[r2SCAN] IrRhLaSb₂ (P4/nmm, #129): D(E_F) with spin-orbit interaction = 0.59 per eV per atom
[r2SCAN+rVV10] PuAcK₂Te₄ (P2/m, #10): Pu spin moment magnitude (with SOC) = 4.81 μ_B
[r2SCAN+rVV10] Y₂CaSe₂S₂ (P2/m, #10): hole effective mass m_h* at 12° to the [101̄] axis = 0.70 m₀, hole effective mass along b = 1.5 m₀, hole effective mass m_h* at 13° to the [101] axis = 1.5 m₀
[r2SCAN+rVV10] CdRb₆Br₈ (Fm3̄m, #225): average net Bader charge per Rb atom = 0.84 e, average net Bader charge per Cd atom = 1.11 e, average net Bader charge per Br atom = -0.77 e
[r2SCAN] ekanite (ThCa₂Si₈O₂₀): average electron effective mass = 0.55 m₀
[r2SCAN+rVV10 shifted to the HSE06 gap] C₁₀H₁₄Cl₂N₁₀O (P2/c, #13): refractive index extrapolated to infinite wavelength = 1.80, electronic contribution to the dielectric constant = 3.22, index of refraction n for 589 nm light = 1.84, Δn (long-wavelength limit) = 0.283, birefringence Δn at 589 nm = 0.323, Abbe number = 22
[HSE06] In₂MgCu₂S₅ (Cm, #8): calculated energy band gap = 1.26 eV
[HSE06] NaSrI2Br (P21/m): calculated lowest direct bandgap = 4.80 eV, calculated energy gap including spin-orbit interaction = 4.49 eV, calculated spin-orbit-corrected direct band-gap energy = 4.49 eV